Simulation summary

Task: estimate the PBE result for Pb(OH)2 in #43.
Answer: net magnetic moment μ 0.00 μB/atom

Task: estimate the r2SCAN result for RuO2F2 in #43.
Answer: net magnetic moment μ 0.00 μB/atom

Q: What does r²SCAN+rVV10 give for RhSiAs in #31?
A: The net magnetic moment μ is 0.00 μB/atom.

Task: estimate the PBE result for Li5Ge2 in Immm.
Answer: net magnetic moment μ 0.00 μB/atom

Task: estimate the r²SCAN+U result for vanadium bromide (VBr3) in #193.
Answer: net magnetic moment μ 0.00 μB/atom

Task: estimate the PBE result for N-phase NaNbO3.
Answer: net magnetic moment μ 0.00 μB/atom

Task: estimate the r²SCAN+rVV10 result for Mn4P2Se in R3m.
Answer: net magnetic moment μ 0.00 μB/atom

Q: What does r²SCAN+rVV10 give for sodium bismuth fluoride (NaBiF4) in #143?
A: The net magnetic moment μ is 0.00 μB/atom.

Q: What does HSE06 give for CoF4 in I41md?
A: The net magnetic moment μ is 0.00 μB/atom.

Task: estimate the PBE result for intermetallic ReIr3 in #221.
Answer: net magnetic moment μ 0.00 μB/atom

Task: estimate the r²SCAN+rVV10 result for potassium silver palladium bromide (KAgPdBr6) in #4.
Answer: net magnetic moment μ 0.00 μB/atom

Task: estimate the r2SCAN result for NbMnNi2Sb2 in P-4m2.
Answer: net magnetic moment μ 0.89 μB/atom

Task: estimate the HSEsol result for InAl2AsP2 in #36.
Answer: net magnetic moment μ 0.00 μB/atom

Q: What does r2SCAN give for tantalum cobalt boride (TaCo2B4) in #137?
A: The net magnetic moment μ is 0.00 μB/atom.

Task: estimate the r2SCAN result for lanthanum rhodium iridium boride (La2Rh3Ir2B4) in #69.
Answer: net magnetic moment μ 0.00 μB/atom

Task: estimate the r2SCAN result for sodium nickel oxide (Na5NiO4) in #59.
Answer: net magnetic moment μ 0.00 μB/atom

Task: estimate the r²SCAN+rVV10 result for tantalum tungsten carbide (TaW4C5) in #38.
Answer: net magnetic moment μ 0.00 μB/atom

Q: What does r2SCAN give for intermetallic Np3Ir2Ga9 in #71?
A: The net magnetic moment μ is 0.27 μB/atom.

Q: What does r2SCAN give for CuRh2O6 in Pnnm?
A: The net magnetic moment μ is 0.00 μB/atom.

Q: What does r2SCAN give for YTi2Si2C in P4/mmm?
A: The net magnetic moment μ is 0.00 μB/atom.

Task: estimate the r2SCAN result for strontium manganese palladium silicide (Sr2MnPdSi) in #63.
Answer: net magnetic moment μ 0.00 μB/atom

Q: What does r²SCAN+U give for nickel gold fluoride (NiAuF4) in #10?
A: The net magnetic moment μ is 0.00 μB/atom.

Q: What does HSE06+D3 give for ZnGa2SiAs4 in I-42m?
A: The net magnetic moment μ is 0.00 μB/atom.

Task: estimate the r²SCAN+rVV10 result for silver mercury bromide (AgHgBr3) in #9.
Answer: net magnetic moment μ 0.00 μB/atom